Simulation summary

1. surface reaction Ir(hfac)(CO)2* -> Ir(CF3C(O)CC(CF3)O)(CO)2* + H* over the (211) facet of Ir precovered with 4.4 Al per nm², 1.82 nm² cell, hfac: hexafluoroacetylacetonate: optB88-vdW//rev-vdW-DF2 (remark: the same calculation in rev-vdW-DF2 missed its lab check on clean surfaces' barriers; it may split as it lands; the barrier may be too high, as the path starts above the reactants' lowest state) activation energy from the adsorbed reactant 1.61 eV
2. the reaction Al(CH3CH(CH2)CH3)F* → Al(CH3CH(CH2)CH3)* + F* on Al-terminated NiAl(100): optB88-vdW//rev-vdW-DF2 (remark: the same calculation in rev-vdW-DF2 missed its lab check) activation energy from the adsorbed reactant 0.34 eV
3. bond scission of adsorbed CHCCHCHO that gives CHCCHCO* and H* on rhodium (100): rev-vdW-DF2 (remark: this method missed its lab check) activation energy from the adsorbed reactant 0.66 eV
4. the reaction MoHCp(CO)3* → MoH(CO)3* + (Cp)* on Mo(110) precovered with 11.4 O per nm², 1.75 nm² cell: RPBE//rev-vdW-DF2 (remark: a bond is so stretched that an adsorbate may be little more than its pieces; it may split as it lands; the layer has a lower arrangement that the search missed; the barrier may be far too high, as the path may not begin at the reactant's lowest pose; the layer rearranges into a higher form than its reference, and a lower one may exist; DFT didn't follow the whole path) activation energy from the adsorbed reactant 4.65 eV
5. the reaction Ru(dmpd)2* → Ru(dmpd)* + dmpd* on Ru(10-11), dmpd: 2,4-dimethylpentadienyl: r2SCAN+rVV10//rev-vdW-DF2 (remark: the same calculation in rev-vdW-DF2 missed its lab check; the path may rise further; only an estimate, as no saddle converged) activation energy from the adsorbed reactant 0.12 eV, transition-state level on the energy profile, with the gas-phase reactant as zero -2.21 eV
6. decomposition of adsorbed Al(CH3CH(CH2)CH3)(acac) to adsorbed Al(acac) and CH3CH(CH2)CH3 fragments on RuAl(110) with Al/Ru termination, acac: acetylacetonate: optB88-vdW//rev-vdW-DF2 (remark: the same calculation in rev-vdW-DF2 missed its lab check) activation energy from the adsorbed reactant 1.09 eV
7. reaction Co(tmeda)Cl2* → Co(CH3N(CH2)CH2CH2N(CH3)CH3)Cl2* + H* on Co/Si-terminated CoSi(100) precovered with 5.1 CH3 per nm², 1.56 nm² cell, tmeda: tetramethylethylenediamine: rev-vdW-DF2 (remark: this method missed its lab check on clean surfaces' barriers; the barrier may be too low, as DFT didn't follow the whole path) activation energy from the adsorbed reactant 1.68 eV, transition-state level on the energy profile, with the gas-phase reactant as zero -0.26 eV
8. reaction Ni(dmap)2* → Ni(CH3N(CH3)CHCH(CH3)O)(dmap)* + H* on Ni/Si-terminated NiSi(111), dmap: 1-dimethylamino-2-propoxide: optB88-vdW//rev-vdW-DF2 (remark: the same calculation in rev-vdW-DF2 missed its lab check; the barrier may be far too high, as the path may not begin at the reactant's lowest pose) activation energy from the adsorbed reactant 2.23 eV, transition-state level on the energy profile, with the gas-phase reactant as zero -2.64 eV
9. the reaction MoH2Cp2* → MoH2(Cp)* + (Cp)* on Mo/Si-terminated tetragonal MoSi2(110): rev-vdW-DF2 (remark: this method missed its lab check) activation energy from the adsorbed reactant 0.35 eV, transition-state level on the energy profile, with the gas-phase reactant as zero -2.48 eV
10. AlH2(N(CH3)3)(ads) → AlH(N(CH3)3)(ads) + H(ads) on Ni2Al3(10-11) (Al-terminated): r2SCAN+rVV10//rev-vdW-DF2 (remark: the same calculation in rev-vdW-DF2 missed its lab check) activation energy from the adsorbed reactant 0.44 eV
11. reaction Al(hfac)I2* → AlI2* + hfac* on Al/Cu-terminated θ-CuAl2(101), hfac: hexafluoroacetylacetonate: optB88-vdW//rev-vdW-DF2 (remark: the same calculation in rev-vdW-DF2 missed its lab check; DFT didn't follow the whole path) activation energy from the adsorbed reactant 0.64 eV, transition-state level on the energy profile, with the gas-phase reactant as zero -1.42 eV
12. bond-breaking step that turns adsorbed SiF2I2 into adsorbed SiF2I plus iodine adatom on Co/Si-terminated CoSi2(110): optB88-vdW//rev-vdW-DF2 (remark: the same calculation in rev-vdW-DF2 missed its lab check) activation energy from the adsorbed reactant 0.15 eV, transition-state level on the energy profile, with the gas-phase reactant as zero -0.74 eV